Computed values

Compound & Space group & Theory & Remark & λ (r2SCAN, 0.1 holes/atom) & Logarithmic average phonon frequency ω_log at 0.1 holes per atom in r2SCAN [meV] & Superconducting critical temperature Tc at a hole doping of 0.1 per atom (anisotropic theory, r2SCAN) [K] & SC transition temperature (r2SCAN, hole-doped, 0.1 h⁺/atom) [K] \\
\hline
rhombohedral ordered Cd0.8Zn0.2Te & R3m & r²SCAN & - & 0.26 & 5.2 & 0.0 & 0.0 \\
chalcopyrite copper gallium ditelluride & - & r²SCAN & - & 0.19 & 10.1 & 0.0 & 0.0 \\
aluminium antimonide & - & r²SCAN & - & 0.36 & 14.3 & 0.3 & 0.3 \\
rhombohedral ZnInAsTe & R3m & r²SCAN & - & 0.28 & 10.9 & 0.0 & 0.0 \\
monoclinic Sr2Cu2ZrS5 & C2/m & r²SCAN & - & 0.26 & 14.2 & 0.0 & 0.0 \\
tetragonal AgIn3P2Te2 & P-4m2 & r²SCAN & - & 0.15 & 7.7 & 0.0 & 0.0 \\
triclinic PtSi3P2 & P1 & r²SCAN & - & 0.48 & 20.4 & 2.1 & 2.0 \\
Cd4ZnSe5 & R3m & r²SCAN & - & 0.22 & 6.2 & 0.0 & 0.0 \\
monoclinic Ag2HgGeTe3S & Cm & r²SCAN & - & 0.52 & 4.1 & 0.6 & 0.5 \\
rhombohedral ZnAlSbTe & R3m & r²SCAN & - & 0.38 & 12.4 & 0.4 & 0.3 \\
YInTe2 & R-3m & r²SCAN & the doped crystal may be unstable & 0.56 & 6.8 & 1.4 & 1.3 \\
tetragonal AgZn2InTe4 & I-42m & r²SCAN & - & 0.30 & 6.6 & 0.0 & 0.0 \\
chalcopyrite BeSnAs2 & I-42d & r²SCAN & - & 0.40 & 22.5 & 0.8 & 0.8 \\
orthorhombic BiCuPdS3 & P2_12_12_1 & r²SCAN & - & 0.49 & 11.4 & 1.3 & 1.1 \\
cubic ordered InAs0.875P0.125 & F-43m & r²SCAN & - & 0.28 & 11.0 & 0.0 & 0.0 \\
monoclinic Cu2ZnGeTe2S2 & C2 & r²SCAN & - & 0.27 & 12.5 & 0.0 & 0.0 \\